Q: What does DFT-r2SCAN give for HfZrPd₂Au₂In₂ [P4̄m2]?
A: The unscreened plasma energy of free electrons is 4.95 eV, the lowest plasmon is 12.66 eV, the sunlight absorbed by an opaque piece is 46 %, the daylight through a 10 nm film is 34 %, the width of hyperbolic range is 0.00 eV and the mean interband ε2 from 800 to 2500 nm is 24.

Task: estimate the DFT-r2SCAN result for Ba₂InGe₃ [Cm].
Answer: unscreened plasma energy of free electrons 2.95 eV, least unscreened plasma energy over polarisations 2.72 eV, lowest plasmon 10.79 eV, sunlight absorbed by an opaque piece 58 %, daylight through a 10 nm film 29 % and width of hyperbolic range 0.00 eV

Task: estimate the DFT-r2SCAN result for Ta₆Mo₅Sb [Immm].
Answer: unscreened plasma energy of free electrons 3.23 eV, least unscreened plasma energy over polarisations 3.15 eV, lowest plasmon 22.38 eV, sunlight absorbed by an opaque piece 40 %, daylight through a 10 nm film 15 % and width of hyperbolic range 0.00 eV

Task: estimate the DFT-r2SCAN result for Pd₈Ge [I4/mmm].
Answer: unscreened plasma energy of free electrons 5.23 eV, least unscreened plasma energy over polarisations 5.08 eV, plasmonic quality −ε1/ε2 at 633 nm 0.63, sunlight absorbed by an opaque piece 28 %, daylight through a 10 nm film 24 % and mean interband ε2 from 800 to 2500 nm 53

Q: What does DFT-r2SCAN give for HfTiC [C2/m]?
A: The unscreened plasma energy of free electrons is 3.24 eV, the least unscreened plasma energy over polarisations is 2.47 eV, the lowest plasmon is 17.87 eV, the plasmonic quality −ε1/ε2 at 633 nm is 0.02, the sunlight absorbed by an opaque piece is 49 % and the daylight through a 10 nm film is 35 %.

Q: What does DFT-r2SCAN give for La2IrPd3Al4 [P-4m2]?
A: The unscreened plasma energy of free electrons is 4.05 eV, the least unscreened plasma energy over polarisations is 2.74 eV, the lowest plasmon is 13.21 eV, the plasmonic quality −ε1/ε2 at 633 nm is 0.32, the sunlight absorbed by an opaque piece is 36 % and the daylight through a 10 nm film is 32 %.

Task: estimate the DFT-r2SCAN result for Sr₂Ag₂Ga [C2/m].
Answer: unscreened plasma energy of free electrons 3.03 eV, least unscreened plasma energy over polarisations 2.18 eV, lowest plasmon 8.22 eV, plasmonic quality −ε1/ε2 at 633 nm 0.48, sunlight absorbed by an opaque piece 37 % and daylight through a 10 nm film 36 %

Task: estimate the DFT-r2SCAN result for MgZn₂In [Amm2].
Answer: unscreened plasma energy of free electrons 8.15 eV, least unscreened plasma energy over polarisations 6.62 eV, lowest plasmon 11.59 eV, plasmonic quality −ε1/ε2 at 633 nm 0.99, sunlight absorbed by an opaque piece 19 % and daylight through a 10 nm film 11 %

Task: estimate the DFT-r2SCAN result for Mg4PdSn [C2/c].
Answer: unscreened plasma energy of free electrons 3.90 eV, least unscreened plasma energy over polarisations 3.50 eV, lowest plasmon 11.34 eV, plasmonic quality −ε1/ε2 at 633 nm 0.55, sunlight absorbed by an opaque piece 31 % and daylight through a 10 nm film 18 %

Task: estimate the DFT-r2SCAN result for Sc₂FeCu [P4/mmm].
Answer: unscreened plasma energy of free electrons 5.31 eV, least unscreened plasma energy over polarisations 4.91 eV, lowest plasmon 13.24 eV, plasmonic quality −ε1/ε2 at 633 nm 0.15, sunlight absorbed by an opaque piece 43 % and daylight through a 10 nm film 37 %

Task: estimate the DFT-r2SCAN result for Hf₂Zn₂Al [P4/mbm].
Answer: unscreened plasma energy of free electrons 3.49 eV, least unscreened plasma energy over polarisations 3.26 eV, lowest plasmon 15.91 eV, plasmonic quality −ε1/ε2 at 633 nm 0.05, sunlight absorbed by an opaque piece 44 % and daylight through a 10 nm film 23 %

Q: What does DFT-r2SCAN give for Ba₃Mg₂Zn₄ [C2/m]?
A: The unscreened plasma energy of free electrons is 2.91 eV, the least unscreened plasma energy over polarisations is 2.08 eV, the lowest plasmon is 9.24 eV, the plasmonic quality −ε1/ε2 at 633 nm is 0.92, the sunlight absorbed by an opaque piece is 33 % and the daylight through a 10 nm film is 42 %.

Task: estimate the DFT-r2SCAN result for Y₂PtSe [R3̄m].
Answer: unscreened plasma energy of free electrons 3.48 eV, least unscreened plasma energy over polarisations 3.43 eV, lowest plasmon 11.88 eV, plasmonic quality −ε1/ε2 at 633 nm 0.16, sunlight absorbed by an opaque piece 56 % and daylight through a 10 nm film 63 %

Q: What does DFT-r2SCAN give for NaMo₃Se₃ [P6₃/m]?
A: The unscreened plasma energy of free electrons is 1.80 eV, the least unscreened plasma energy over polarisations is 0.05 eV, the lowest plasmon is 0.78 eV, the interband onset is 1.78 eV, the width of clear window above plasmon is 0.99 eV and the sunlight absorbed by an opaque piece is 62 %.

Q: What does DFT-r2SCAN give for Zr₄InC₂Se [P6̄m2]?
A: The unscreened plasma energy of free electrons is 3.03 eV, the least unscreened plasma energy over polarisations is 1.93 eV, the lowest plasmon is 18.41 eV, the sunlight absorbed by an opaque piece is 49 %, the daylight through a 10 nm film is 30 % and the width of hyperbolic range is 0.00 eV.

Task: estimate the DFT-r2SCAN result for MgAu₅Ge [P4/mmm].
Answer: unscreened plasma energy of free electrons 7.09 eV, least unscreened plasma energy over polarisations 6.66 eV, plasmonic quality −ε1/ε2 at 633 nm 1.3, sunlight absorbed by an opaque piece 24 %, daylight through a 10 nm film 37 % and width of hyperbolic range 0.00 eV

Task: estimate the DFT-r2SCAN result for Y₂NiRhAl₄ [Amm2].
Answer: unscreened plasma energy of free electrons 3.78 eV, least unscreened plasma energy over polarisations 2.96 eV, lowest plasmon 14.88 eV, plasmonic quality −ε1/ε2 at 633 nm 0.08, sunlight absorbed by an opaque piece 43 % and daylight through a 10 nm film 27 %

Q: What does DFT-r2SCAN give for Mg₂IrZn₆ [P4₂/mnm]?
A: The unscreened plasma energy of free electrons is 5.64 eV, the least unscreened plasma energy over polarisations is 5.40 eV, the lowest plasmon is 14.31 eV, the plasmonic quality −ε1/ε2 at 633 nm is 0.68, the sunlight absorbed by an opaque piece is 29 % and the daylight through a 10 nm film is 22 %.

Task: estimate the DFT-r2SCAN result for LaAu₃Si₂ [C2/m].
Answer: unscreened plasma energy of free electrons 3.62 eV, least unscreened plasma energy over polarisations 2.65 eV, lowest plasmon 13.69 eV, sunlight absorbed by an opaque piece 43 %, daylight through a 10 nm film 25 % and width of hyperbolic range 0.00 eV

Q: What does DFT-r2SCAN give for TlCu2MnS4 [I-42m]?
A: The unscreened plasma energy of free electrons is 2.38 eV, the least unscreened plasma energy over polarisations is 2.25 eV, the lowest plasmon is 15.92 eV, the sunlight absorbed by an opaque piece is 71 %, the daylight through a 10 nm film is 59 % and the width of hyperbolic range is 0.00 eV.

Task: estimate the DFT-r2SCAN result for Sc4ZrNi5 [P4/mmm].
Answer: unscreened plasma energy of free electrons 5.55 eV, least unscreened plasma energy over polarisations 5.22 eV, lowest plasmon 13.39 eV, sunlight absorbed by an opaque piece 42 %, daylight through a 10 nm film 42 % and width of hyperbolic range 0.00 eV

Q: What does DFT-r2SCAN give for Ta6AlSi [Pm-3]?
A: The unscreened plasma energy of free electrons is 4.36 eV, the lowest plasmon is 20.17 eV, the sunlight absorbed by an opaque piece is 40 %, the daylight through a 10 nm film is 17 % and the mean interband ε2 from 800 to 2500 nm is 37.

Task: estimate the DFT-r2SCAN result for Ca2Pt3AuSi4 [P-4m2].
Answer: unscreened plasma energy of free electrons 5.03 eV, least unscreened plasma energy over polarisations 2.65 eV, lowest plasmon 17.27 eV, plasmonic quality −ε1/ε2 at 633 nm 0.84, sunlight absorbed by an opaque piece 34 % and daylight through a 10 nm film 39 %

Task: estimate the DFT-r2SCAN result for Ag₂GaS₃ [Imm2].
Answer: unscreened plasma energy of free electrons 1.94 eV, least unscreened plasma energy over polarisations 1.55 eV, lowest plasmon 1.71 eV, width of clear window above plasmon 0.00 eV, sunlight absorbed by an opaque piece 70 % and daylight through a 10 nm film 91 %

Task: estimate the DFT-r2SCAN result for YOsGeSi [P2₁/m].
Answer: unscreened plasma energy of free electrons 3.64 eV, least unscreened plasma energy over polarisations 2.52 eV, lowest plasmon 18.36 eV, sunlight absorbed by an opaque piece 55 %, daylight through a 10 nm film 32 % and width of hyperbolic range 0.00 eV

Q: What does DFT-r2SCAN give for Ta3Mo2Au [P4/mmm]?
A: The unscreened plasma energy of free electrons is 4.57 eV, the least unscreened plasma energy over polarisations is 4.42 eV, the lowest plasmon is 14.98 eV, the sunlight absorbed by an opaque piece is 41 %, the daylight through a 10 nm film is 15 % and the width of hyperbolic range is 0.00 eV.

Task: estimate the DFT-r2SCAN result for LaB₂C₂ [I4/mcm].
Answer: unscreened plasma energy of free electrons 4.69 eV, least unscreened plasma energy over polarisations 3.87 eV, lowest plasmon 1.60 eV, width of clear window above plasmon 0.00 eV, sunlight absorbed by an opaque piece 55 % and daylight through a 10 nm film 53 %

Task: estimate the DFT-r2SCAN result for Y₃AgGa₂ [P4/mmm].
Answer: unscreened plasma energy of free electrons 3.18 eV, least unscreened plasma energy over polarisations 2.69 eV, lowest plasmon 12.94 eV, plasmonic quality −ε1/ε2 at 633 nm 0.08, sunlight absorbed by an opaque piece 41 % and daylight through a 10 nm film 20 %

Task: estimate the DFT-r2SCAN result for Hf₄SnC₂P [P6̄m2].
Answer: unscreened plasma energy of free electrons 3.29 eV, least unscreened plasma energy over polarisations 1.77 eV, lowest plasmon 19.22 eV, plasmonic quality −ε1/ε2 at 633 nm 0.04, sunlight absorbed by an opaque piece 47 % and daylight through a 10 nm film 25 %

Task: estimate the DFT-r2SCAN result for Ca₂Rh₆B [Fm3̄m].
Answer: unscreened plasma energy of free electrons 5.08 eV, lowest plasmon 10.78 eV, plasmonic quality −ε1/ε2 at 633 nm 0.93, sunlight absorbed by an opaque piece 29 %, daylight through a 10 nm film 26 % and mean interband ε2 from 800 to 2500 nm 55

Task: estimate the DFT-r2SCAN result for ScCuAl [Imma].
Answer: unscreened plasma energy of free electrons 4.26 eV, least unscreened plasma energy over polarisations 4.08 eV, lowest plasmon 14.58 eV, plasmonic quality −ε1/ε2 at 633 nm 0.54, sunlight absorbed by an opaque piece 38 % and daylight through a 10 nm film 38 %

Task: estimate the DFT-r2SCAN result for Zr₂AgGa [Fm3̄m].
Answer: unscreened plasma energy of free electrons 1.61 eV, lowest plasmon 14.03 eV, sunlight absorbed by an opaque piece 46 %, daylight through a 10 nm film 24 % and mean interband ε2 from 800 to 2500 nm 35